First-principles data

- 4H-silicon carbide, substitutional fluorine on the carbon site complexed with substitutional germanium on the silicon site (F(C)–Ge(Si)), 4H polytype, charge -1, C1 symmetry, atom: the defect's F, with 1 Si as neighbours: HSE06 at r2SCAN's lattice Einstein frequency along the stiffest axis (all other atoms fixed) 596 cm-1